DFT results

When Fe_{Sn} in cassiterite (stannic oxide) (charge 0, spin 2, about D2h symmetry, nucleus: Sn with 6 O at 2.05 to 2.12 Å, 3.7 Å from the atom with the most spin, mean of 4 alike) is calculated with PBEsol on HSE06 geometries (remark: the isotropic part lacks core polarization), the isotropic ¹¹⁹Sn hyperfine coupling a is -10.2 MHz and the axial ¹¹⁹Sn hyperfine coupling b (A∥ = a + 2b) is -0.95 MHz.